Calculated properties

With r²SCAN, we obtain for a (001) slab of CuMn2 [Fddd, #70] a WF of 4.7 eV.